When the neutral V_Cu defect in Cu2ZnSiTe2Se2 in C2 (Cu-rich) is calculated with r²SCAN, the formation energy is 0.04 eV.
When the neutral V_Te defect in Ca5Sb2Te2 in Cmce (Te-rich) is calculated with r2SCAN+rVV10, the formation energy is 4.54 eV.
We ran r²SCAN on the neutral V_N defect in Zr6Ni2N in C2/m (N-rich) and found that its formation energy is 4.33 eV.
When a neutral C vacancy in Mo5C2 in C2/c (C-rich) is calculated with r²SCAN, the formation energy is 1.41 eV.